LaCo4B4 (P42/n), (001) surface, 7.5 Å film
functional: WC
electron work function: 3.53 eV

MoV<sub>6</sub>W<sub>5</sub> (Immm), (001) surface plane, 6.4 Å film
functional: GGA-PBEsol
electron work function: 4.91 eV

TiRhPtZn (I-4m2), (100) surface, 8.0 Å film
functional: r2SCAN+SOC
electron work function: 4.63 eV

tetragonal CuZr<sub>2</sub>, (110) surface plane, 6.8 Å film
functional: GGA-PBEsol
electron work function: 3.93 eV

Nb<sub>6</sub>Ti<sub>2</sub>Zr (C2/m), (100) surface plane, 9.6 Å film
functional: r2SCAN+SOC
electron work function: 3.53 eV

CaNi2P4 (Fddd), (010) surface, 6.9 Å film
functional: HSE
electron work function: 3.90 eV

Ge<sub>2</sub>MgSc<sub>2</sub> (P4/mbm), (100) surface plane, 13.9 Å film
functional: r2SCAN+D3(BJ)-ATM
electron work function: 3.29 eV

GeSi<sub>2</sub>Ti<sub>3</sub>Zr<sub>3</sub> (P-62m), (10-10) surface plane, 18.2 Å film
functional: r²SCAN
electron work function: 3.61 eV

magnesium silicide (Mg<sub>2</sub>Si) (Pnma), (010) surface plane, 6.3 Å film
functional: HSE
electron work function: 4.41 eV

GeMgMn (P4/nmm), (100) surface plane, 3.8 Å film
functional: GGA-PBEsol
electron work function: 4.12 eV

FeGa<sub>4</sub>Rh<sub>5</sub> (P4/mmm), (110) surface plane, 6.3 Å film
functional: HSE
electron work function: 4.67 eV

Rh<sub>5</sub>Si<sub>3</sub> (Pbam), (010) surface plane, 5.1 Å film
functional: r²SCAN
electron work function: 4.24 eV